Within r²SCAN+rVV10, a complex of one sulfur vacancy and 2 hydrogen atoms near the interface of amorphous Al2O3 on single-layer MoS2 (1.5 Å into the monolayer MoS2 from interface 1) (remark: one site in one model; not checked against measurements) is found to have a binding energy (positive if bound) relative to 2 separate atoms of interstitial H 1.0 Å into the amorphous Al2O3 (Fermi level at the VBM of monolayer MoS2) of -0.65 eV and a binding energy (positive if bound) relative to 2 separate atoms of interstitial H 1.0 Å into the amorphous Al2O3 (Fermi level at mid-gap of monolayer MoS2) of -0.32 eV.